crystal, system, functional, remark, ΔBE(Al 2p) vs. defect-free bulk [eV], initial-state Al 2p binding-energy shift with respect to the pristine crystal [eV], core-hole screening component of the aluminum 2p XPS chemical shift vs. the defect-free crystal [eV]
w-AlN, "Sc(Al) defect, charge 0, atom: Al with 4 N at 1.89 to 1.93 Å, 4.9 Å from the defect", r²SCAN ΔSCF, "such values missed their lab check, which had only other elements", 0.15, 0.17, -0.02